orthorhombic Ba4ZrAgO8 (Cmmm) by SevenNet-0 (machine-learned potential) => shear modulus (Hill average) 18.83 GPa, Young's modulus (Hill average) 52.67 GPa, Poisson's ratio (Hill average) 0.399, longitudinal speed of sound in a polycrystal 4.328 km/s, transverse speed of sound in a polycrystal 1.777 km/s, elastic Debye temperature 230.9 K
MoCr3Al2C2 (P3m1) by PET-OMat-S (machine-learned potential) => shear modulus (Hill average) 110.5 GPa, Young's modulus (Hill average) 272.8 GPa, elastic constant C11 311.2 GPa, elastic constant C12 71.60 GPa, elastic constant C13 118.0 GPa, elastic constant C33 309.3 GPa
trigonal BaSrIrZn6 (P3m1) by PET-OMat-S (machine-learned potential) (remark: doubtful: it relaxed to a cell whose proportions differ from the given one's by over 8%) => shear modulus (Hill average) 8.73 GPa, Young's modulus (Hill average) 24.24 GPa, elastic constant C11 49.54 GPa, elastic constant C12 19.92 GPa, elastic constant C13 34.81 GPa, elastic constant C33 62.36 GPa
Sn2CuIn2 (C2/m) by PET-OMat-S (machine-learned potential) => shear modulus (Hill average) 17.21 GPa, Young's modulus (Hill average) 46.36 GPa, Poisson's ratio (Hill average) 0.347, longitudinal speed of sound in a polycrystal 3.174 km/s, transverse speed of sound in a polycrystal 1.538 km/s, elastic Debye temperature 177.9 K
hexagonal Ga5C3N (P63mc), lattice fixed to that of Al5C3N by PBEsol => shear modulus (Hill average) 112.2 GPa, Young's modulus (Hill average) 285.1 GPa, elastic constant C11 371.2 GPa, elastic constant C12 150.5 GPa, elastic constant C13 102.8 GPa
AgNi3Cu2 (P-3m1) by PET-OMat-S (machine-learned potential) => shear modulus (Hill average) 61.16 GPa, Young's modulus (Hill average) 162.2 GPa, elastic constant C11 256.7 GPa, elastic constant C12 108.7 GPa, elastic constant C13 97.62 GPa, elastic constant C33 279.5 GPa
trigonal SrCd2Sb2 (P-3m1) by MACE-MPA-0 (machine-learned potential) => shear modulus (Hill average) 14.59 GPa, Young's modulus (Hill average) 38.92 GPa, elastic constant C11 65.77 GPa, elastic constant C12 32.14 GPa, elastic constant C13 24.63 GPa, elastic constant C33 58.94 GPa
orthorhombic VMoNi8 (Pmmm) by SevenNet-l3i5 (machine-learned potential) => shear modulus (Hill average) 64.89 GPa, Young's modulus (Hill average) 177.2 GPa, Poisson's ratio (Hill average) 0.366, longitudinal speed of sound in a polycrystal 5.832 km/s, transverse speed of sound in a polycrystal 2.683 km/s, elastic Debye temperature 400.4 K
TaNbN2 (Pm), Pm order with 42% unlike pairs by SevenNet-0 (machine-learned potential) => shear modulus (Hill average) 78.30 GPa, Young's modulus (Hill average) 215.1 GPa, highest zone-centre vibration of the computed cell 601.4 cm⁻¹, energy relative to the Pmm2 order with 25% unlike pairs 2.721 meV/atom, Poisson's ratio (Hill average) 0.374, longitudinal speed of sound in a polycrystal 6.014 km/s
rhombohedral Sn7S2Se2Te3 (R-3m) by MACE-MPA-0 (machine-learned potential) => shear modulus (Hill average) 20.13 GPa, Young's modulus (Hill average) 52.46 GPa, elastic constant C11 70.57 GPa, elastic constant C12 29.09 GPa, elastic constant C13 36.13 GPa, elastic constant C33 56.51 GPa
orthorhombic Ba3GaAlSn2 (Imm2) by PET-MAD-S 1.6 (machine-learned potential) => shear modulus (Hill average) 19.49 GPa, Young's modulus (Hill average) 48.62 GPa, Poisson's ratio (Hill average) 0.248, longitudinal speed of sound in a polycrystal 3.415 km/s, transverse speed of sound in a polycrystal 1.978 km/s, elastic Debye temperature 198.8 K
ZrNi3Ge4 (Pm) by MACE-MPA-0 (machine-learned potential) => shear modulus (Hill average) 20.82 GPa, Young's modulus (Hill average) 58.67 GPa, Poisson's ratio (Hill average) 0.409, longitudinal speed of sound in a polycrystal 4.250 km/s, transverse speed of sound in a polycrystal 1.667 km/s, elastic Debye temperature 225.8 K